Simulation summary

DFT-PBEsol gives tetragonal Ba2SbNbO6 in P4/mmm a ΔE_f of -2.49 eV/atom.